DFT results

Ta₂W (Fmmm, #69), -0.75% uniaxial deformation along [100] by EAM (force field) => volume per atom 17.1 Å3/atom